First-principles data

PBEsol predicts that a neutral vacancy on the Ca sublattice (11-fold site) in Ga4Mg2Ca3 (C2/m) (27-atom cell) has a density of states within about 0.4 eV of the Fermi level of 0.472 states/eV per atom.
r²SCAN+D3(BJ) predicts that a two-dimensional crystal of SnSSe (C2/m) (2 layers) has an electron affinity of 5.2 eV.
r2SCAN gives a (110) slab of In2Co3O8 (C2/m) (9.9 Å film) a mean distance to the nearest neighbour of 1.884 Å, a distance between the film's outermost nuclei of 8.853 Å and a shortest distance between two atoms of 1.721 Å.
PBEsol gives a two-dimensional crystal of AlRhCl6 an ionization potential of 6.8 eV.
r2SCAN predicts that neutral antisite Fe on the La sublattice in FeTi2LaO6 (R3) (40-atom cell) has a mean outward shift of the defect site's first shell of neighbours of -0.329 Å and a largest shift of a host atom of 0.330 Å.
HSE06 gives a neutral vacancy on the C sublattice (next to 1 Si and 3 Ti) in Ti2Si3C5 (Imm2) (50-atom cell) a computed widest gap near the Fermi level of 1.018 eV and a computed gap between filled and empty levels of 0.166 eV.
r²SCAN+rVV10 predicts that a two-dimensional crystal of BiScSb2Se6 (Cm) (2 layers) has an electron effective mass of 0.22 m_e.
r2SCAN predicts that substitutional Sc on the In site (4-fold site) in indium(II) telluride (I4/mcm) (1 in 16) has a substitution energy of -1.9 eV.